Within r2SCAN molecular dynamics, the recoil ejection of SiBr from the surface of (100) silicon substrate, originally bare with buckled dimers in a p(2×2) pattern, that has taken up 1.7 × 10¹⁴ Br atoms cm⁻² (one run with SiBr recoiling as a unit at an initial 16.93 eV along the outward normal, bound to the surface by 3 Si–Si bonds, its Si starting 2.08 Å below the uppermost atom, 1.18 nm² supercell at 0 K) is found to have a restoring force on SiBr at 77.82 fs of 0.86 eV/Å, a restoring force on SiBr at 91.34 fs of 0.35 eV/Å and a restoring force on SiBr at 104.44 fs of 0.14 eV/Å.